DFT results

[transition-state theory on rev-vdW-DF2//r²SCAN+rVV10] α-cristobalite SiO2(101) with 4.9 single silanols per nm², reaction O-HfCl3* + HCOOH → O-HfCl2(O2CH)* + HCl (co-reactant's ligand exchange; following O-H* + HfCl4 → O-HfCl3* + HCl; the grafted Hf is bonded to one O and one OH of the surface), 1.63 nm² cell (remark: r2SCAN+rVV10 missed its lab check on barriers; the products lie above the transition state; the saddle may be that of another motion): lg(r/s⁻¹) per free surface site, gas → TS, 1 Torr, 100 °C = 3.3, lg(r/s⁻¹) per free surface site, gas → TS, 1 Torr, 200 °C = 2.8, lg(r/s⁻¹) per free surface site, gas → TS, 1 Torr, 300 °C = 2.5, lg(r/s⁻¹) per free surface site, gas → TS, 1 Torr, 400 °C = 2.3, log k (base 10, s⁻¹) referenced to the adsorbed state, T = 100 °C = 3.4, log k (base 10, s⁻¹) referenced to the adsorbed state, T = 200 °C = 5.4
[transition-state theory on r²SCAN+rVV10] Cl-terminated Si(111), reaction H2(g) + Cl* → H* + HCl(g) (exchange with a surface group; the two bonds swap partners) at a surface Si atom, 1.15 nm² cell (remark: not checked against measurements; a higher saddle may lie on the way): lg(r/s⁻¹) per free surface site, gas → TS, 1 Torr, 400 °C = -12.8, lg(r/s⁻¹) per free surface site, gas → TS, 1 Torr, 600 °C = -8.9, lg(r/s⁻¹) per free surface site, gas → TS, 1 Torr, 800 °C = -6.5, lg(r/s⁻¹) per free surface site, gas → TS, 1 Torr, 1000 °C = -4.8
[transition-state theory on rev-vdW-DF2//r²SCAN+rVV10] clean (10-10)-oriented GaN surface, reaction N2H4(g) → NH2* + NH2* (dissociative adsorption; NH2 goes to the Ga atom and NH2 to the N atom) at two top atoms that surface each other across a trough (bare Ga and bare N), 1.32 nm² cell (remark: r2SCAN+rVV10 missed its lab check on barriers): lg(r/s⁻¹) per free surface site, gas → TS, 1 Torr, 700 °C = 0.5, lg(r/s⁻¹) per free surface site, gas → TS, 1 Torr, 900 °C = 0.9, lg(r/s⁻¹) per free surface site, gas → TS, 1 Torr, 1100 °C = 1.2, log k (base 10, s⁻¹) referenced to the adsorbed state, T = 700 °C = 2.9, log k (base 10, s⁻¹) referenced to the adsorbed state, T = 900 °C = 4.9, log k (base 10, s⁻¹) referenced to the adsorbed state, T = 1100 °C = 6.4
[transition-state theory on rev-vdW-DF2//r²SCAN+rVV10] Si0.5Ge0.5(100)-(2×1), with one F on each dimer atom, etch step F2(g) → F (on a further Ge and a further Si) + F (on the site's own Si), with the surface's Ge-Si parted (the first reaction of F2 near the Si-Ge dimer bond of (*Ge)2(*GeF)SiF), at a site where one Ge atom starts bonded to F at 1.74, Si at 2.40, Si at 2.41, Si at 2.46 Å, 1.22 nm² cell (remark: r2SCAN+rVV10 missed its lab check on barriers; another bond may react more easily; one random arrangement of the alloy; the saddle may be that of another motion): log10 of the pseudo-first-order rate constant in s⁻¹ per free site, from the gas at 1 Torr and 25 °C = 4.3, log10 of the pseudo-first-order rate constant in s⁻¹ per free site, from the gas at 1 Torr and 250 °C = 4.0, log10 of the pseudo-first-order rate constant in s⁻¹ per free site, from the gas at 1 Torr and 600 °C = 4.0
[transition-state theory on RPBE//r²SCAN+rVV10] amorphous Si3N4 slab bearing 4.3 NH2 and 4.3 NH per square nanometer of surface, etch step (*N)3SiF + H2O(g) → (*N)2SiF(OH) + *NH (H2O breaking the Si-N back bond), at the Si that starts bonded to F at 1.61, N at 1.74, N at 1.74 and N at 1.75 Å, whose 1.74 Å bond breaks, 1.16 nm² cell (remark: r2SCAN+rVV10 missed its lab check on barriers; a lower path may exist; its edge-sharing tetrahedra may be unusually reactive; one patch of a glass that a learned potential made; one site of one small amorphous model; the surface is metastable, as it has a lower form): common logarithm of the rate in s⁻¹ per empty site for crossing the barrier from the gas at 1 Torr and 25 °C = -33.7, common logarithm of the rate in s⁻¹ per empty site for crossing the barrier from the gas at 1 Torr and 250 °C = -18.4, common logarithm of the rate in s⁻¹ per empty site for crossing the barrier from the gas at 1 Torr and 600 °C = -10.1, decadic logarithm of the barrier-crossing rate constant in s⁻¹ from the adsorbed state at 25 °C = -25.9
[transition-state theory on HSE06-D3(BJ)//r²SCAN+rVV10 with a ωB97M-V cluster correction] 4H-SiC(000-1) slab whose top-layer C atoms are each capped with a single H, etch step (*Si)3CH + H2O(g) → (*Si)3C(OH) + H2(g) (H2O replacing H), 0.98 nm² cell (remark: r2SCAN+rVV10 missed its lab check on barriers; a lower path may exist; on the hexagonally stacked one of this polytype's two terraces): common logarithm of the rate in s⁻¹ per empty site for crossing the barrier from the gas at 1 Torr and 25 °C = -74.2, common logarithm of the rate in s⁻¹ per empty site for crossing the barrier from the gas at 1 Torr and 250 °C = -41.1, common logarithm of the rate in s⁻¹ per empty site for crossing the barrier from the gas at 1 Torr and 600 °C = -23.3, decadic logarithm of the barrier-crossing rate constant in s⁻¹ from the adsorbed state at 25 °C = -68.1
[transition-state theory on RPBE//r²SCAN+rVV10] clean Ge(001)-(2×1), reaction NH3(g) → NH2* + H* (dissociative adsorption) at the two atoms of one dimer (bare Ge and bare Ge), 2.56 nm² cell (remark: r2SCAN+rVV10 missed its lab check on barriers): lg(r/s⁻¹) per free surface site, gas → TS, 1 Torr, 300 °C = -4.1, lg(r/s⁻¹) per free surface site, gas → TS, 1 Torr, 400 °C = -3.2, lg(r/s⁻¹) per free surface site, gas → TS, 1 Torr, 500 °C = -2.5, log k (base 10, s⁻¹) referenced to the adsorbed state, T = 300 °C = 1.3, log k (base 10, s⁻¹) referenced to the adsorbed state, T = 400 °C = 2.9, log k (base 10, s⁻¹) referenced to the adsorbed state, T = 500 °C = 4.0
[transition-state theory on HSE06-D3(BJ)//r²SCAN+rVV10] hydroxylated anatase-phase TiO2 (001), terminal OH site density 4.7 per nm², reaction OH* + EtSH → SEt* + H2O (surface group's replacement), 1.28 nm² cell (remark: not checked against measurements; the barrier may be largely the molecule's release from another site; the products lie above the transition state): lg(r/s⁻¹) per free surface site, gas → TS, 1 Torr, 100 °C = -2.1, lg(r/s⁻¹) per free surface site, gas → TS, 1 Torr, 200 °C = -1.4, lg(r/s⁻¹) per free surface site, gas → TS, 1 Torr, 300 °C = -1.0, lg(r/s⁻¹) per free surface site, gas → TS, 1 Torr, 400 °C = -0.7, log k (base 10, s⁻¹) referenced to the adsorbed state, T = 100 °C = 0.8, log k (base 10, s⁻¹) referenced to the adsorbed state, T = 200 °C = 3.3
[transition-state theory on HSE06-D3(BJ)//r²SCAN+rVV10] Cl-covered Si0.75Ge0.25(001)-2×1, strained to the lattice of Si (−1.0%), reaction SiH4(g) + Cl* → H* + SiH3Cl(g) (exchange with a surface group; the two bonds swap partners) at a surface Si atom, 2.36 nm² cell (remark: not checked against measurements; one random arrangement of the alloy): lg(r/s⁻¹) per free surface site, gas → TS, 1 Torr, 400 °C = -7.6, lg(r/s⁻¹) per free surface site, gas → TS, 1 Torr, 600 °C = -5.1, lg(r/s⁻¹) per free surface site, gas → TS, 1 Torr, 800 °C = -3.5, lg(r/s⁻¹) per free surface site, gas → TS, 1 Torr, 1000 °C = -2.4
[transition-state theory on HSE06-D3(BJ)//r²SCAN+rVV10] clean GaAs(001) beta2(2x4), reaction H2S(g) → SH* + H* (dissociative adsorption) at the two atoms of one dimer (bare As and bare As), the dimer is a top one, 2.55 nm² cell (remark: r2SCAN+rVV10 missed its lab check on barriers; the saddle may be that of another motion): lg(r/s⁻¹) per free surface site, gas → TS, 1 Torr, 400 °C = -2.3, lg(r/s⁻¹) per free surface site, gas → TS, 1 Torr, 550 °C = -1.5, lg(r/s⁻¹) per free surface site, gas → TS, 1 Torr, 700 °C = -0.9, lg(k/s⁻¹), intermediate → TS, at 400 °C = -0.5, lg(k/s⁻¹), intermediate → TS, at 550 °C = 1.8, lg(k/s⁻¹), intermediate → TS, at 700 °C = 3.5